Simulation summary

P substituting for As in Cu4SbAs (space group P4mm) (1 in 4) was studied in DFT-PBE, where its a-axis length equals 3.930 angstrom, its unit-cell parameter c equals 6.017 angstrom, its mean distance between the dopant and its 9 nearest neighbours equals 2.598 angstrom and its atomic volume change ΔΩ/Ω0 equals -0.882 %.